Computed values

interstitial H near the interface of SiO2 on the polar faces of 4H-SiC, 0.3 Å into the amorphous SiO2 from interface 2, the C face, (000-1), of 4H-SiC against SiO2, bonded to 1 C + 1 Si at charge +1, bonded to 1 Si at charge -1; HISS (remark: one site in one model; the same calculation in HSE06 missed its lab check); ε(+1/0) − E_VBM, 4H-SiC 1.84 eV